Simulation summary

* As vacancy close to the interface between Al₂O₃ and the As-terminated GaAs(001) surface, 6.5 Å into the GaAs from interface 1, the upper As-terminated (001) face of GaAs against Al2O3, at a site bonded to 4 Ga: TASK (remark: one site in one model; a metastable level in HSE06; the defect moves or rebonds away from this site; not converged with the cell's size; the same calculation in HSE06 missed its lab check) ε(-1/-2) − E_VBM, GaAs 0.70 eV, ε(-2/-3) − E_VBM, GaAs 0.46 eV
* near-interfacial O vacancy in the HfO₂/GaAs(001) heterostructure (Ga-terminated substrate), 0.4 Å into the amorphous HfO2 from interface 2, the lower cation-terminated (001) face of GaAs against HfO2, at a site bonded to 2 Ga + 1 Hf: HSE (remark: one site in one model; a metastable level; a lower structure may be missing; this method missed its lab check) ε(+2/+1) − E_VBM, GaAs 0.37 eV, thermodynamic transition level (+2/+1), energy below the conduction band edge of GaAs 0.87 eV, E(+2/+1) − E_V, with E_V of amorphous HfO₂ 2.57 eV, (+2/+1) charge transition level below the CBM of amorphous HfO₂ 2.98 eV